PbTb2Te in I41/amd, no. 141; r2SCAN+rVV10; mean atomic volume 29.9 Å³ per atom